Calculated properties

When a Nb dopant on a Hf site (NbHf) in monoclinic hafnium oxide (P21/c, monoclinic) (net magnetization 0 μB (q = +1), 1 μB (q = 0)) is calculated with HISS (remark: this method missed its lab check), the (+1/0) level relative to the valence band maximum is 4.12 eV and the (+1/0) level's depth below the conduction band minimum is 2.45 eV.
We ran DD-RSH-CAM on interstitial N in 4H-SiC (P63mc) (remark: a lower state may be missing; a charge may not be stable; this method missed its lab check) and found that its (+2/+1) level relative to the valence band maximum is 0.28 eV and its (+2/+1) level's depth below the conduction band minimum is 3.05 eV.